Calculations on tialite (aluminum titanate) (+1.5% (100) biaxial strain, out-of-plane dimension fixed) with PBEsol yield an E(ε) − E(0) of 5.544 meV atom⁻¹ and a mean in-plane stress (negative in compression) of 5.604 GPa.
With GFN1-xTB (tight binding), we obtain for h-BN in P63/mmc (+0.75% uniaxial strain along [1-100]) an E(ε) − E(0) of 1.239 meV atom⁻¹ and a σ_uniaxial (tensile > 0) of 5.660 GPa.